Calculated properties

According to LAK, YHg3 [P6_3/mmc] (crystal structure from r2SCAN) has a mean Fermi velocity vF of 7.29 ×10⁵ m/s.

At the r²SCAN level, Lu5Ge3C [P6_3/mcm] (crystal structure from r2SCAN) shows a mean Fermi velocity vF of 2.77 ×10⁵ m/s.

At the r²SCAN level, Hg3NbF6 [P-31m] (r2SCAN structure) (remark: without dispersion, so weakly bound layers or chains may lie too far apart) shows a mean Fermi velocity vF of 16.5 ×10⁵ m/s.

According to LAK, YPt2Sn [P63/mmc] (r2SCAN structure) has a mean Fermi velocity vF of 6.95 ×10⁵ m/s.

At the LAK level, Ru7B3 [P63mc] (r2SCAN structure) shows a mean Fermi velocity vF of 2.17 ×10⁵ m/s.

At the PBEsol level, body-centered cubic Hg (crystal structure from r2SCAN) (remark: the lattice has imaginary phonons at 295 K in one or more functionals) shows a mean Fermi velocity vF of 12.6 ×10⁵ m/s.

According to r2SCAN + SOC, Hf5Ge3 [P6_3/mcm] (crystal structure from r2SCAN) has a mean Fermi velocity vF of 4.29 ×10⁵ m/s.

According to HSE06, hcp Cd (crystal structure from r2SCAN) has a mean Fermi velocity vF of 17.2 ×10⁵ m/s.

At the r2SCAN + SOC level, Mg4Ir7As6 [Im-3m] (crystal structure from r2SCAN) shows a mean Fermi velocity vF of 3.64 ×10⁵ m/s.

At the r²SCAN level, β-ZrNiH [Cmcm] (after r2SCAN structural relaxation, unit cell with a < c < b) shows a mean Fermi velocity vF of 4.64 ×10⁵ m/s.

At the r2SCAN + SOC level, LiAuSn [P6_3/mmc] (crystal structure from r2SCAN) shows a mean Fermi velocity vF of 10.7 ×10⁵ m/s.

According to r²SCAN, RhBi2 [P-1] (r²SCAN geometry, a < b < c setting) (remark: without dispersion, so weakly bound layers or chains may lie too far apart) has a mean Fermi velocity vF of 5.08 ×10⁵ m/s.

According to r²SCAN, ScRh3C [Pm-3m] (r2SCAN structure) (remark: its Fermi surface is small, so slight doping could change this greatly) has a mean Fermi velocity vF of 3.36 ×10⁵ m/s.

According to LAK, Hf4Al3 [P6/mmm] (crystal structure from r2SCAN) has a mean Fermi velocity vF of 5.64 ×10⁵ m/s.

According to HSE06, BaIrP [P2_13] (crystal structure from r2SCAN) has a mean Fermi velocity vF of 5.23 ×10⁵ m/s.

According to r²SCAN, SrPd2Si2 [I4/mmm] (crystal structure from r2SCAN) has a mean Fermi velocity vF of 6.57 ×10⁵ m/s.

According to LAK, Zr2CuGe4 [Cmcm] (relaxed using the r2SCAN functional, c the shortest axis and b the longest) has a mean Fermi velocity vF of 5.95 ×10⁵ m/s.

At the r2SCAN + SOC level, Ca2Pd2Ga [C2/c] (relaxed using the r2SCAN functional, b the shortest axis and a the longest) shows a mean Fermi velocity vF of 5.89 ×10⁵ m/s.

At the HSE06 level, CaCu5 [P6/mmm] (crystal structure from r2SCAN) shows a mean Fermi velocity vF of 10.7 ×10⁵ m/s.

At the r²SCAN level, B20 PtAl [P2_13] (crystal structure from r2SCAN) shows a mean Fermi velocity vF of 6.30 ×10⁵ m/s.

According to r2SCAN + SOC, Lu2Ir3Si5 [Ibam] (relaxed using the r2SCAN functional, c the shortest axis and b the longest) has a mean Fermi velocity vF of 3.16 ×10⁵ m/s.

At the r2SCAN + SOC level, TaPt3 [Pmmn] (r2SCAN structure, axes a < c < b) shows a mean Fermi velocity vF of 4.15 ×10⁵ m/s.

According to LAK, YPdZn [Pnma] (r2SCAN structure, axes b < a < c) has a mean Fermi velocity vF of 5.72 ×10⁵ m/s.

At the LAK level, Sc3RhC4 [C2/m] (relaxed using the r2SCAN functional, c the shortest axis and b the longest) shows a mean Fermi velocity vF of 3.66 ×10⁵ m/s.

At the HSE06 level, LuNi [Pnma] (r2SCAN structure, axes b < c < a) shows a mean Fermi velocity vF of 5.90 ×10⁵ m/s.

At the HSE06 level, PdBe12 [I4/mmm] (crystal structure from r2SCAN) shows a mean Fermi velocity vF of 7.53 ×10⁵ m/s.

According to PBEsol, t-PtBi2 (crystal structure from r2SCAN) (remark: without dispersion, so weakly bound layers or chains may lie too far apart) has a mean Fermi velocity vF of 6.13 ×10⁵ m/s.

According to r2SCAN + SOC, HgIn [R-3m] (crystal structure from r2SCAN) has a mean Fermi velocity vF of 14.1 ×10⁵ m/s.

At the r²SCAN level, Y3Cu4Ge4 [Immm] (r²SCAN geometry, a < b < c setting) shows a mean Fermi velocity vF of 6.37 ×10⁵ m/s.

At the PBEsol level, shandite-type Rh3Pb2Se2 (crystal structure from r2SCAN) shows a mean Fermi velocity vF of 3.61 ×10⁵ m/s.

According to HSE06, TiIr [P4/mmm] (r2SCAN structure) (remark: the lattice has imaginary phonons at 295 K in one or more functionals) has a mean Fermi velocity vF of 6.55 ×10⁵ m/s.

According to r²SCAN, La2IrIn8 [P4/mmm] (r2SCAN structure) has a mean Fermi velocity vF of 7.51 ×10⁵ m/s.